Simulation summary

According to SevenNet-l3i5 (machine-learned potential), Al2CS (space group R-3m, #166) (-1% strain applied along the [1-100] axis) has a strain energy per atom of 0.806 meV per atom and an axial stress under uniaxial loading (tensile positive) of -2.091 GPa.